Within DFT (PBE), TiVSiGe in Cm is found to have a formation energy from the elements of -0.33 eV per atom.
Within DFT (PBE), the (100) surface of Pd2GeSi in Pmn21 (3.5 Å film) is found to have a work function Φ of 4.71 eV.
Within PET-MAD-S 1.6 (machine-learned potential), the point defect Zn_Ag in Ca₄Ag₂PbBi in R3̄m (1/8 substitution) is found to have a substitutional energy of 0.22 eV.
Within DFT (PBEsol), In₂AlAsSb₂ in Cm is found to have an a-axis length of 7.628 Å, a lattice parameter b of 13.28 Å, a unit-cell edge length c of 4.400 Å, a crystal density of 5.243 g/cm3, a mean NN distance of 2.615 Å and an average distance from Al to its 4 nearest neighbors of 2.600 Å.
The (100) surface of GaAl4P5 in Imm2 (5.8 Å film) was studied in HSE06@PBE, where its theoretical band gap equals 1.15 eV.
The point defect Hᵢ[0] in Hf₃ZrO₈ in I4̄2m (supercell of 24 atoms) was studied in DFT (PBE), where its largest atomic shift in the host crystal equals 0.507 Å.
Within HSE06@PBE, a film with its surfaces parallel to the (111) planes of rubidium sulfide (t ≈ 9 Å, outermost Rb atoms replaced with K) is found to have a VBM depth below vacuum of 4.03 eV.
Within SCAN, the point defect B_C in carbon in Fd3̄m (1/54 substitution) (remark: doubtful: it includes the strain energy of another functional's geometry) is found to have a substitutional energy of 1.21 eV.
Within SevenNet-0 (machine-learned potential), η2-AlCu in C2/m is found to have a formation energy from the elements of -0.23 eV per atom. Experimentally, AlCu (C2/m) has a formation enthalpy of -9.5 kcal/mol (298 K).
The point defect V_B[0] in ruthenium diboride in Pmmn (24-site supercell, μ_Ru at the Ru-rich limit) was studied in DFT (r2SCAN), where its defect formation energy equals 0.76 eV.
Within hybrid DFT (HSE06), a sheet of WS2 is found to have a VBM depth below vacuum of 6.13 eV.
Within DFT (PBE), a neutral Si-on-N antisite in willemite-II Si3N4 in I-43d (28-atom cell, N-rich) is found to have a defect formation energy of 9.42 eV.
The (1 1 0) face of HfCoSi in F4̄3m (4.1 Å slab) was studied in PET-OMat-S (machine-learned potential), where its E_surf equals 1.64 J m⁻².
Within PBE+D3(BJ), an ultrathin sheet of SnPt₃S₈ in P3̄m1 (thickness of 2 layers) is found to have a cleavage energy Ecl of 0.51 J m⁻².
Within HSE06@PBE, an ultrathin sheet of BiNbC₂ in R3m (number of layers: 1) (remark: doubtful) is found to have an electron affinity of 4.58 eV.
Within r2SCAN+D3(BJ)-ATM, the point defect In_Zn in Mg₂Zn₂SiGeS₈ in C2/m (1/4 substitution) (remark: doubtful: it includes the strain energy of another functional's geometry) is found to have a substitutional energy of -0.22 eV.